Calculated properties

CuBS [R3m]; r²SCAN+D4; net spin moment: 0.00 μ_B/atom
Tl2GaTiAs3O12 [Cc]; r2SCAN; net spin moment: 0.00 μ_B/atom
YVO4 [I41/amd]; r²SCAN+U; net spin moment: 0.00 μ_B/atom
Na6ZnO4 [P63mc]; r2SCAN; net spin moment: 0.00 μ_B/atom
PbCu6O8 [Fm-3m]; r²SCAN+U; net spin moment: 0.00 μ_B/atom
SnZnCs2 [Cmcm]; HSE06; net spin moment: 0.00 μ_B/atom
Fe3Co4Ga [Im-3m]; r2SCAN; net spin moment: 1.86 μ_B/atom
PtPd2CaO6 [Cmmm]; r2SCAN; net spin moment: 0.00 μ_B/atom
Al7Ga4Ca3 [C2/m]; r2SCAN; net spin moment: 0.00 μ_B/atom
Sc4Y2Si6O21 [P2_1/c]; r2SCAN; net spin moment: 0.00 μ_B/atom
NiFe2 [P-3m1]; r2SCAN; net spin moment: 2.13 μ_B/atom
Ag2CuTi6 [I4/mmm]; r2SCAN; net spin moment: 0.00 μ_B/atom